Computed values

Compound & System & Theory & Remark & Result \\
\hline
hfac loss from SiOC(CF$_{3}$)(CHC(CF$_{3}$)(O))* to give Si* and hfac* on Ru(0001) & hfac: hexafluoroacetylacetonate & harmonic transition-state theory on rev-vdW-DF2 & this method missed its lab check on barriers & log10 of the rate constant of the forward reaction in s⁻¹ at 200 °C 7.9; log10 of the rate constant of the forward reaction in s⁻¹ at 300 °C 8.8; log10 of the rate constant of the forward reaction in s⁻¹ at 400 °C 9.4; log10 of the backward rate constant in site⁻¹ s⁻¹ at 300 °C and unit coverages 8.5 \\
surface reaction cyclo[CH(CH$_{2}$CH$_{3}$)CH$_{2}$CH$_{2}$CH$_{2}$CH$_{2}$](ads) → cyclo[C(CH$_{2}$CH$_{3}$)CH$_{2}$CH$_{2}$CH$_{2}$CH$_{2}$](ads) + H(ads) on NiAl(110) with mixed Al/Ni termination & - & harmonic transition-state theory on rev-vdW-DF2 & this method missed its lab check on barriers; the barrier may be too low, as DFT didn't follow the whole path & log10 of the rate constant of the forward reaction in s⁻¹ at 200 °C -1.5; log10 of the rate constant of the forward reaction in s⁻¹ at 300 °C 0.9; log10 of the rate constant of the forward reaction in s⁻¹ at 400 °C 2.6; log10 of the backward rate constant in site⁻¹ s⁻¹ at 300 °C and unit coverages 8.3; log10 γ at 300 °C, γ = reaction probability per gas-surface collision -11.1 \\
H$_{2}$O* dissociation to OH* + H* over the hexagonal MoSi$_{2}$(10$\bar{1}$1) surface with Si termination & - & harmonic transition-state theory on optB88-vdW//rev-vdW-DF2 & the same calculation in rev-vdW-DF2 missed its lab check on barriers & log10 of the rate constant of the forward reaction in s⁻¹ at 200 °C 9.8; log10 of the rate constant of the forward reaction in s⁻¹ at 300 °C 10.2; log10 of the rate constant of the forward reaction in s⁻¹ at 400 °C 10.5; log10 of the backward rate constant in site⁻¹ s⁻¹ at 300 °C and unit coverages -0.9; log10 γ at 300 °C, γ = reaction probability per gas-surface collision -2.5 \\
reaction Ti(N(CH3)2)2* → Ti(CH3NCH2)(N(CH3)2)* + H* on Si-terminated C54-TiSi2(111) & - & harmonic transition-state theory on rev-vdW-DF2 & this method missed its lab check on barriers; the barrier may be too low, as DFT didn't follow the whole path & log10 of the rate constant of the forward reaction in s⁻¹ at 200 °C 4.2; log10 of the rate constant of the forward reaction in s⁻¹ at 300 °C 5.6; log10 of the rate constant of the forward reaction in s⁻¹ at 400 °C 6.7; log10 of the backward rate constant in site⁻¹ s⁻¹ at 300 °C and unit coverages 7.1 \\
the reaction Ta(CH2)(CH3)* → Ta(CH3)* + CH2* on Si-terminated TaSi2(10-12) & - & harmonic transition-state theory on RPBE//rev-vdW-DF2 & - & log10 of the rate constant of the forward reaction in s⁻¹ at 200 °C 1.0; log10 of the rate constant of the forward reaction in s⁻¹ at 300 °C 3.1; log10 of the rate constant of the forward reaction in s⁻¹ at 400 °C 4.5 \\
BBr$_{2}$(ads) → BBr(ads) + Br(ads) on the Mo(321) surface & - & harmonic transition-state theory on optB88-vdW//rev-vdW-DF2 & the same calculation in rev-vdW-DF2 missed its lab check on barriers & log10 of the rate constant of the forward reaction in s⁻¹ at 200 °C 12.2; log10 of the rate constant of the forward reaction in s⁻¹ at 300 °C 12.3; log10 of the rate constant of the forward reaction in s⁻¹ at 400 °C 12.4; log10 of the backward rate constant in site⁻¹ s⁻¹ at 300 °C and unit coverages -4.7 \\
Al(N(CH$_{3}$)$_{2}$)F* → AlF* + N(CH$_{3}$)$_{2}$* on the Al/Rh-terminated RhAl(110) surface & - & harmonic transition-state theory on optB88-vdW//rev-vdW-DF2 & the same calculation in rev-vdW-DF2 missed its lab check on barriers & log10 of the rate constant of the forward reaction in s⁻¹ at 200 °C 5.2; log10 of the rate constant of the forward reaction in s⁻¹ at 300 °C 6.5; log10 of the rate constant of the forward reaction in s⁻¹ at 400 °C 7.4; log10 of the backward rate constant in site⁻¹ s⁻¹ at 300 °C and unit coverages 10.8 \\
N$_{2}$H$_{4}$(ads) → NH$_{2}$NH(ads) + H(ads) on the W(110) surface & - & harmonic transition-state theory on RPBE//rev-vdW-DF2 & - & log10 of the rate constant of the forward reaction in s⁻¹ at 200 °C 8.4; log10 of the rate constant of the forward reaction in s⁻¹ at 300 °C 9.3; log10 of the rate constant of the forward reaction in s⁻¹ at 400 °C 9.9; log10 of the backward rate constant in site⁻¹ s⁻¹ at 300 °C and unit coverages -2.1; log10 γ at 300 °C, γ = reaction probability per gas-surface collision -0.1 \\
reaction Rh(acac)(CO)2* + H* → Rh(CO)2* + Hacac* on Rh(111) precovered with 10.2 H per nm² & 1.57 nm² cell, Hacac: acetylacetone (enol), acac: acetylacetonate & harmonic transition-state theory on r2SCAN+rVV10//rev-vdW-DF2 & the same calculation in rev-vdW-DF2 missed its lab check on clean surfaces' barriers; the barrier may be too low, as DFT didn't follow the whole path; DFT didn't follow the whole path; the slab's lower magnetic state isn't used; may be too fast, as any rise to the separated fragments isn't counted & log10 of the forward reaction rate per site in s⁻¹ at unit coverages and 200 °C -6.7; log10 of the forward reaction rate per site in s⁻¹ at unit coverages and 300 °C -3.3; log10 of the forward reaction rate per site in s⁻¹ at unit coverages and 400 °C -0.8 \\
reaction of adsorbed hfac with adsorbed N$_{2}$H$_{4}$ to give adsorbed Hhfac and adsorbed NH$_{2}$NH on Cu(111) & Hhfac: hexafluoroacetylacetone (enol), hfac: hexafluoroacetylacetonate & harmonic transition-state theory on rev-vdW-DF2 & this method missed its lab check on barriers; a lower minimum lies just before the saddle & log10 of the forward reaction rate per site in s⁻¹ at unit coverages and 200 °C 8.2; log10 of the forward reaction rate per site in s⁻¹ at unit coverages and 300 °C 8.7; log10 of the forward reaction rate per site in s⁻¹ at unit coverages and 400 °C 9.1 \\
PFO(ads) → PF(ads) + O(ads) on the Ir(111) surface & - & harmonic transition-state theory on r2SCAN+rVV10//rev-vdW-DF2 & the same calculation in rev-vdW-DF2 missed its lab check on barriers & log10 of the rate constant of the forward reaction in s⁻¹ at 200 °C -5.0; log10 of the rate constant of the forward reaction in s⁻¹ at 300 °C -1.8; log10 of the rate constant of the forward reaction in s⁻¹ at 400 °C 0.4; log10 of the backward rate constant in site⁻¹ s⁻¹ at 300 °C and unit coverages 0.9 \\
nitrogen transfer from adsorbed CH$_{2}$N to the Si-terminated TiSi(210) surface (b < c < a setting) to form adsorbed CH$_{2}$ & - & harmonic transition-state theory on optB88-vdW//rev-vdW-DF2 & the same calculation in rev-vdW-DF2 missed its lab check on barriers & log10 of the rate constant of the forward reaction in s⁻¹ at 200 °C -2.6; log10 of the rate constant of the forward reaction in s⁻¹ at 300 °C 0.2; log10 of the rate constant of the forward reaction in s⁻¹ at 400 °C 2.1; log10 of the backward rate constant in site⁻¹ s⁻¹ at 300 °C and unit coverages -4.0 \\
the reaction SiCl2CH2CHCH2* → SiClCH2CHCH2* + Cl* on Si-terminated CoSi2(111) & - & harmonic transition-state theory on r2SCAN+rVV10//rev-vdW-DF2 & the same calculation in rev-vdW-DF2 missed its lab check on barriers & log10 of the rate constant of the forward reaction in s⁻¹ at 200 °C 7.8; log10 of the rate constant of the forward reaction in s⁻¹ at 300 °C 8.7; log10 of the rate constant of the forward reaction in s⁻¹ at 400 °C 9.3; log10 of the backward rate constant in site⁻¹ s⁻¹ at 300 °C and unit coverages 9.7 \\
Co(CH$_{3}$CH(CH$_{2}$)NC(CH$_{3}$)NCH(CH$_{3}$)CH$_{3}$)* → Co* + CH$_{3}$CH(CH$_{2}$)NC(CH$_{3}$)NCH(CH$_{3}$)CH$_{3}$* on Co/Si-terminated CoSi(100) & - & harmonic transition-state theory on rev-vdW-DF2 & this method missed its lab check on barriers; DFT didn't follow the whole path & log10 of the rate constant of the forward reaction in s⁻¹ at 200 °C 1.4; log10 of the rate constant of the forward reaction in s⁻¹ at 300 °C 3.3; log10 of the rate constant of the forward reaction in s⁻¹ at 400 °C 4.7; log10 of the backward rate constant in site⁻¹ s⁻¹ at 300 °C and unit coverages 6.7 \\
cleavage of chlorine from surface-bound Al(C$_{2}$H$_{5}$)Cl, with Al(C$_{2}$H$_{5}$) and Cl both staying adsorbed, on Al$_{3}$Ti(110) terminated by aluminum & - & harmonic transition-state theory on optB88-vdW//rev-vdW-DF2 & the same calculation in rev-vdW-DF2 missed its lab check on barriers & log10 of the rate constant of the forward reaction in s⁻¹ at 200 °C 10.2; log10 of the rate constant of the forward reaction in s⁻¹ at 300 °C 10.7; log10 of the rate constant of the forward reaction in s⁻¹ at 400 °C 11.0; log10 of the backward rate constant in site⁻¹ s⁻¹ at 300 °C and unit coverages 12.6 \\
SiHN(CH$_{3}$)$_{2}$* ⟶ SiN(CH$_{3}$)$_{2}$* + H* at the Si-terminated (011) facet of RhSi (MnP structure type, lattice constants b < a < c) & - & harmonic transition-state theory on RPBE//rev-vdW-DF2 & - & log10 of the rate constant of the forward reaction in s⁻¹ at 200 °C 9.4; log10 of the rate constant of the forward reaction in s⁻¹ at 300 °C 10.2; log10 of the rate constant of the forward reaction in s⁻¹ at 400 °C 10.8; log10 of the backward rate constant in site⁻¹ s⁻¹ at 300 °C and unit coverages 13.1 \\